At the ωB97M-V//ωB97X-D3(BJ) level, gaseous Cr(CO)4(NMe3) (name: tetracarbonyl(trimethylamine)chromium) (remark: not checked against measurements; far from the other functionals; the double hybrid and the other functionals disagree; a ground state's spin is unsure) shows an adiabatic ionisation potential (AIP) of 6.32 eV. At the ωB97M-V//ωB97X-D3(BJ) level, gaseous B(NH2)(NHtBu) (name: amido(tert-butylamido)boron) (remark: not checked against measurements) shows an adiabatic ionisation potential (AIP) of 5.11 eV.